Calculated properties

According to PET-OMat-S (machine-learned potential), Li$_4$CdN$_2$ (#166) has an enthalpy of formation of -0.32 eV/atom.

According to HSE, LaAu$_2$Cd (#225) (remark: doubtful: it includes the strain energy of another functional's geometry) has an enthalpy of formation of -0.66 eV/atom.

At the HSE level, Nb$_6$WPt (#139) shows an enthalpy of formation of -0.20 eV/atom.

According to HSE, Sn$_2$CSi (#187) has an enthalpy of formation of 0.73 eV/atom.

According to PET-MAD-S 1.6+D3(BJ) (machine-learned potential), ordered Cd$_{0.75}$Zn$_{0.25}$S (#160) has an enthalpy of formation of -0.88 eV/atom.

At the GGA-PBEsol level, Hg$_6$S$_2$Te$_3$Se (#8) shows an enthalpy of formation of -0.14 eV/atom.

At the r2SCAN+rVV10 level, YZn$_2$Ge (#123) (remark: doubtful: it includes the strain energy of another functional's geometry) shows an enthalpy of formation of -0.44 eV/atom.

According to DFT-LDA, Ca3Al2GaSi2TaO14 (C2) (remark: doubtful: it includes the strain energy of another functional's geometry) has an enthalpy of formation of -3.29 eV/atom.

At the DFT-LDA level, SrCuGa (#194) shows an enthalpy of formation of -0.26 eV/atom.

At the rSCAN level, WP (#194) (initially wurtzite) (remark: doubtful: it includes the strain energy of another functional's geometry) shows an enthalpy of formation of 0.23 eV/atom.

According to DFT-LDA, Au$_8$OF$_6$ (#148) (remark: doubtful: it includes the strain energy of another functional's geometry) has an enthalpy of formation of -0.33 eV/atom.

At the HSE level, BaCO$_3$ (#44) shows an enthalpy of formation of -2.35 eV/atom. Measurements on BaCO3 (witherite, Pnma) find a formation enthalpy of -1216.3 kJ/mol (298 K).

According to rev-vdW-DF2, Y$_3$As$_2$Bi (#164) has an enthalpy of formation of -1.38 eV/atom.

At the r2SCAN+SOC level, In4Bi3Se (I-42m) shows an enthalpy of formation of -0.14 eV/atom.

According to SevenNet-l3i5 (machine-learned potential), ordered In$_{0.6}$Al$_{0.4}$As$_{0.2}$Sb$_{0.8}$ (#160) has an enthalpy of formation of -0.16 eV/atom.

At the PET-OMat-S (machine-learned potential) level, TaNb$_3$CN$_3$ (#99) shows an enthalpy of formation of -0.87 eV/atom.

At the WC level, Nb$_2$Ru$_6$B (#225) shows an enthalpy of formation of -0.29 eV/atom.

According to GGA-PBEsol, YAuAg (#63) has an enthalpy of formation of -0.64 eV/atom.

At the r2SCAN+D3(BJ)-ATM level, Fr$_2$PBr$_5$ (#107) shows an enthalpy of formation of -1.36 eV/atom.

At the HSE level, SnMoS$_2$Se$_2$ (#187) (remark: doubtful: it includes the strain energy of another functional's geometry) shows an enthalpy of formation of -0.37 eV/atom.

According to r²SCAN, Al$_8$CoPtNi$_2$ (#12) has an enthalpy of formation of -0.44 eV/atom.

At the r²SCAN level, In$_3$GaAl$_2$As$_6$ (#115) shows an enthalpy of formation of -0.47 eV/atom.

At the SevenNet-0 (machine-learned potential) level, Ta2Nb2GeSi (P4mm) shows an enthalpy of formation of -0.36 eV/atom.

According to r2SCAN+rVV10, RhCu7 (Fm-3m) has an enthalpy of formation of 0.01 eV/atom.

According to HSE, BaVO2H (P4/mmm) has an enthalpy of formation of -2.20 eV/atom.

According to r2SCAN+D3(BJ), ordered Sn$_{0.5}$Ge$_{3.5}$C (#119) has an enthalpy of formation of 0.54 eV/atom.

According to vdW-DF3-opt1, LiScSTe (#9) has an enthalpy of formation of -1.36 eV/atom.

At the rSCAN level, ordered Sr$_{0.5}$Ca$_{0.5}$F (#166) (remark: doubtful: it includes the strain energy of another functional's geometry) shows an enthalpy of formation of -3.10 eV/atom.

According to GGA-PBEsol, Li$_2$YSbTe$_3$Se (#6) has an enthalpy of formation of -0.95 eV/atom.

According to GGA-PBEsol, K$_2$PtSeS (#15) has an enthalpy of formation of -0.93 eV/atom.

At the r²SCAN level, Ti$_3$N (#167) shows an enthalpy of formation of -1.08 eV/atom.

According to DFT-LDA, NiCu$_2$Al (#139) has an enthalpy of formation of -0.30 eV/atom.